{"formula": "monoclinic HfO2", "sg": "P21/c", "case": "rhenium incorporated on the hafnium sublattice (ReHf), net spin 3 μB at charge -2 and 2 μB at charge -3, in a metastable form at charge -3", "xc": "HSE06", "remark": "one charge is never the lowest (negative U); the spin is unsure; such energies were too low in their lab check", "vertical photoionization energy for electron emission from charge state -3 [eV]": 1.18}